r2SCAN+rVV10 predicts that monoclinic NbKNF3 in #9 (spin-restricted) has a density of 3.68 g/cm³ and a cohesive energy of 5.15 eV/atom.
DFT (r2SCAN) gives orthorhombic GaY in #63 a density of 5.51 g/cm³, a cohesive energy of 4.24 eV/atom and a states at Fermi level of 0.533 per eV per atom.
DFT (r2SCAN) predicts that tetragonal Bi2AgLa in #129 has a density of 9.63 g/cm³, an energy above competing phases of -28 meV/atom, a cohesive energy of 3.53 eV/atom and a states at Fermi level of 0.28 per eV per atom.
r2SCAN+rVV10 predicts that orthorhombic AgLiO2 in #62 has a density of 5.20 g/cm³, an energy above competing phases of 67 meV/atom and a cohesive energy of 3.48 eV/atom.